First-principles data

A Ga atom (neighbours O at 1.82, 1.82, 1.84 and 1.93 Å; nearest metal Zn at 2.82 Å; 3.68 Å from the defect) at an O vacancy (charge +2; the missing O was bonded to 1 In, 1 Ga and 2 Zn; nearest metals Ga at 2.0 Å, Zn at 2.1 Å, Zn at 2.5 Å, In at 2.7 Å and Ga at 3.5 Å) in non-crystalline In–Ga–Zn oxide with [In]:[Ga]:[Zn] = 1:3:2 was studied in LAK on r2SCAN geometries (remark: such values missed their lab check; a learned potential made the glass; includes a lasting rearrangement of the glass; the sign means little, as η is near 1), where its ⁷¹Ga quadrupole coupling C_Q (eQV_zz/h) equals 13.0 MHz and its η (EFG) equals 0.93. Within HSE06 on r2SCAN geometries, a Ga atom (bonded to 5 O; 3.40 Å from the defect) at an O vacancy holding two H (charge 0; as two H on metals; the missing O was bonded to 3 Ga; nearest metals Ga at 1.9 Å, Ga at 2.1 Å, Ga at 2.6 Å, Ga at 3.0 Å and Ga at 3.4 Å) in Ga-Zn-O in the amorphous phase (Ga:Zn at. ratio 5:1) (remark: such values missed their lab check; a learned potential made the glass) is found to have a ⁷¹Ga quadrupole coupling C_Q (eQV_zz/h) of -11.7 MHz.